According to r²SCAN on HSE06 geometries, Hf on Al's site next to Zn on Al's site in wurtzite AlN (space group P63mc) (charge -1, spin 1/2, about Cs symmetry, nucleus: N with 4 Al at 1.87 to 1.90 Å, 3.55 Å from the atom with the most spin) (remark: in a test radical the isotropic part was over 25% off the all-electron value) has an isotropic ¹⁴N hyperfine coupling a of 27.5 MHz and an axial ¹⁴N hyperfine coupling b (A∥ = a + 2b) of 1.64 MHz.